Computed values

We ran mBEEF on Ta2CrFe2Ru in C2/m (remark: doubtful: it includes the strain energy of another functional's geometry) and found that its ΔE_f is -0.1 eV per atom.
When Zr6MoWN12 in Cm, no. 8 is calculated with PBEsol, the ΔE_f is -1.3 eV per atom.
When InCu3O2 in Cmce, no. 64 is calculated with vdW-DF-cx (remark: doubtful: it includes the strain energy of another functional's geometry), the ΔE_f is -0.4 eV per atom.
We ran LDA on Hf2TiSi2 in P4/mbm, no. 127 (remark: doubtful: it includes the strain energy of another functional's geometry) and found that its ΔE_f is -0.8 eV per atom.
When Si3C2 in Imm2 is calculated with MS2 (remark: doubtful: it includes the strain energy of another functional's geometry), the ΔE_f is 0.0 eV per atom.
We ran HSE06 on LaRh2P2 in I4/mmm (remark: doubtful: it includes the strain energy of another functional's geometry) and found that its ΔE_f is -1.4 eV per atom.
When Hf2Ti2N3 in C2/m, no. 12 is calculated with OFR2 (remark: doubtful: it includes the strain energy of another functional's geometry), the ΔE_f is -1.8 eV per atom.
We ran PET-MAD-S 1.6 (machine-learned potential) on MgPt5Ag2 in I4/mmm, no. 139 and found that its ΔE_f is -0.3 eV per atom.
When ordered Hf0.5Ti0.5N in P-3m1, no. 164 is calculated with LDA (remark: doubtful: it includes the strain energy of another functional's geometry), the ΔE_f is -2.4 eV per atom.
When Pd13Sn2 in P-1, no. 2 is calculated with mBEEF (remark: doubtful: it includes the strain energy of another functional's geometry), the ΔE_f is -0.3 eV per atom.
We ran RPA@r2SCAN on NaTi2TaO6 in R-3 (remark: doubtful: it includes the strain energy of another functional's geometry) and found that its ΔE_f is -2.8 eV per atom.
We ran PBEsol on Al4Co4Ni4CuAg3 in Immm, no. 71 and found that its ΔE_f is -0.1 eV per atom.